DFT results

PtAg3 [I4/mmm]
functional: DFT-r2SCAN
lattice parameter a: 4.081 angstrom
c: 7.991 angstrom

RbH₂OF [Pnma], Br_{F}, sublattice concentration 1/8
functional: r2SCAN+D3(BJ)-ATM
substitutional energy: 2.47 eV

ordered In₀.₃₇₅Ga₀.₆₂₅As [Pm], Ga_{In}× (site 3 of 3), 32-atom supercell, referenced to the pure elements
functional: r2SCAN+rVV10
energy of formation: -0.11 eV

MoSi2-type Au₂Al
functional: rev-vdW-DF2
average DOS within approximately ±0.4 eV of the Fermi level: 0.236 states/eV per atom

Ba₂Hf₃O₈ [C2/m]
functional: mBJ
calculated largest gap near EF: 5.796 eV
calculated energy gap between occupied and unoccupied states: 5.796 eV

BaSrPd₂Pb₆ [Amm2]
functional: rMS-RPBEl
calculated VBM–CBM gap: 0.00 eV

zinc tantalate [Imm2]
functional: MACE-MPA-0 (machine-learned potential)
formation enthalpy: -2.67 eV atom⁻¹

HfSe [I4₁md], (100)-oriented surface, 7.0-Å-thick slab
functional: r2SCAN+rVV10
vacuum work function: 4.37 eV